Computed values

B4Be2GeO28Si5Sr8 (space group #1); HSE; calculated VBM–CBM gap 6.5 eV
Co3RuSi4 (space group #146); r²SCAN; ΔHf -0.5 eV per atom
AlGe4In3Li4 (space group #215); G0W0 with spin-orbit coupling; calculated VBM–CBM gap 0.6 eV
AlGa4Zn5 (space group #123); r²SCAN; ΔHf 0.1 eV per atom